(101)-oriented alpha-cristobalite SiO₂ with a silanol number of 4.9 OH/nm2 (all single silanols), reaction Sn-O-H* + AlMe3 → Sn-O-AlMe2* + CH4 (next cycle's ligand exchange; following O-H* + SnCl4 → O-SnCl3* + HCl and then O-SnCl3* + H2O → O-SnCl2(OH)* + HCl and then O-SnCl2(OH)* + H2O → O-SnCl(OH)2* + HCl and then O-SnCl(OH)2* + H2O → O-Sn(OH)3* + HCl; the grafted Sn is bonded to one O and one OH of the surface), in-plane supercell area of 1.63 nm² by r2SCAN+rVV10 (remark: this method missed its lab check on barriers; the starting surface has a lower form) => energy barrier relative to the adsorbed reactants 0.57 eV, energy of the transition state with respect to the infinitely separated reactants -0.86 eV, backward activation energy from the adsorbed product complex 1.92 eV